Calculated properties

Within r²SCAN, InGeBO5 (C2/c) is found to have a calculated band gap of 3.45 eV.
BaYCuTe3 (barium yttrium copper telluride) (Cmcm) was studied in r2SCAN+rVV10, where its calculated band gap equals 0.75 eV.
Within GGA-PBE, CsY4In5 intermetallic (P4/mmm) is found to have a calculated band gap of 0.00 eV.
Ag2BeCl4 (silver beryllium chloride) (Fd-3m) was studied in PBE0, where its calculated band gap equals 4.60 eV.